Computed values

bare (110)-oriented molybdenum surface, S atom (bonded to 4 Mo of the surface) of adsorbed atomic S, coverage = 0.89/nm2 | r2SCAN+rVV10 | shortest S–Mo bond length to the surface 2.39 Å | d$_{max}$(S–Mo) to the surface 2.75 Å | perpendicular height above the outermost heavy atom of the adsorbate-free substrate 1.7 Å